[r2SCAN] vacant O site with NH introduced, near the interface of amorphous SiO2 on amorphous InGaZnO4, 1.2 Å from interface 2 on the amorphous InGaZnO4 side (remark: one site in one model; includes a wider rearrangement of the stack; a lower structure may be missing; not checked against measurements): E_b vs. free NH radical (E_F = E_VBM of a-InGaZnO4, positive if bound) = 2.24 eV, energy released on attaching a gas-phase NH radical with E_F midway between the VBM and CBM of amorphous InGaZnO4 = 3.75 eV